adsorbed Al monomer on Mo(110) stretched biaxially by 3% by transition-state theory on PBEsol with r2SCAN+rVV10's prefactor (remark: not checked against measurements) => hop frequency per pathway in the easiest direction at 25 °C 53000 s⁻¹, hop frequency per pathway in the easiest direction at 100 °C 2e+06 s⁻¹, hop frequency per pathway in the easiest direction at 250 °C 1.3e+08 s⁻¹, hop frequency per pathway in the easiest direction at 400 °C 1.3e+09 s⁻¹
single cobalt adatom on Ru(0001) whose surface layer is a quarter Mo by transition-state theory on PBEsol with r2SCAN+rVV10's prefactor (remark: not checked against measurements; the added element's arrangement is assumed) => hop frequency per pathway in the easiest direction at 25 °C 880000 s⁻¹, hop frequency per pathway in the easiest direction at 100 °C 1.8e+07 s⁻¹, hop frequency per pathway in the easiest direction at 250 °C 5.6e+08 s⁻¹, hop frequency per pathway in the easiest direction at 400 °C 3.8e+09 s⁻¹
single oxygen atom on the (100) face of palladium by transition-state theory on PBEsol (remark: the same calculation in r2SCAN+rVV10 missed its lab check on barriers) => hop frequency per pathway in the easiest direction at 25 °C 4.1e+07 s⁻¹, hop frequency per pathway in the easiest direction at 100 °C 3.8e+08 s⁻¹, hop frequency per pathway in the easiest direction at 250 °C 4.6e+09 s⁻¹, hop frequency per pathway in the easiest direction at 400 °C 1.8e+10 s⁻¹
isolated Nb atom on TiN(111) capped with a complete layer of O on the lattice sites of the next N layer by transition-state theory on rev-vdW-DF2 with r2SCAN+rVV10's prefactor (remark: the same calculation in r2SCAN+rVV10 missed its lab check on barriers; an idealized termination) => hop frequency per pathway in the easiest direction at 25 °C 6.3e-15 s⁻¹, hop frequency per pathway in the easiest direction at 100 °C 1.8e-09 s⁻¹, hop frequency per pathway in the easiest direction at 250 °C 0.0030 s⁻¹, hop frequency per pathway in the easiest direction at 400 °C 8.3 s⁻¹
a single Mo adatom on Al(111) with Zr in a quarter of its top layer by transition-state theory on r2SCAN+rVV10 (remark: not checked against measurements; the adatom is metastable, as it's lower once it enters or rearranges the surface; functionals disagree on its spin; the added element's arrangement is assumed) => hop frequency per pathway in the easiest direction at 25 °C 1.7e+10 s⁻¹, hop frequency per pathway in the easiest direction at 100 °C 4.7e+10 s⁻¹
single nickel atom on the (111) face of platinum by transition-state theory on PBEsol with r2SCAN+rVV10's prefactor (remark: the same calculation in r2SCAN+rVV10 missed its lab check on barriers) => hop frequency per pathway in the easiest direction at 25 °C 1.7e+08 s⁻¹, hop frequency per pathway in the easiest direction at 100 °C 1.2e+09 s⁻¹, hop frequency per pathway in the easiest direction at 250 °C 1.2e+10 s⁻¹, hop frequency per pathway in the easiest direction at 400 °C 4e+10 s⁻¹
single Ag adatom on clean Si(100)-p(2×2) with buckled dimers by transition-state theory on HSE06//r2SCAN+rVV10 with r2SCAN+rVV10's prefactor (remark: the same calculation in r2SCAN+rVV10 missed its lab check on barriers) => hop frequency per pathway in the easiest direction at 25 °C 1.3e+07 s⁻¹, hop frequency per pathway in the easiest direction at 100 °C 1.8e+08 s⁻¹, hop frequency per pathway in the easiest direction at 250 °C 3.4e+09 s⁻¹, hop frequency per pathway in the easiest direction at 400 °C 1.8e+10 s⁻¹
single fluorine atom on the (100) face of nickel by transition-state theory on r2SCAN+rVV10 with RPBE's prefactor (remark: this method missed its lab check on barriers; only a scale, as the barrier is under 3 kT) => hop frequency per pathway in the easiest direction at 25 °C 1.1e+12 s⁻¹, hop frequency per pathway in the easiest direction at 100 °C 1.5e+12 s⁻¹, hop frequency per pathway in the easiest direction at 250 °C 2.2e+12 s⁻¹, hop frequency per pathway in the easiest direction at 400 °C 2.7e+12 s⁻¹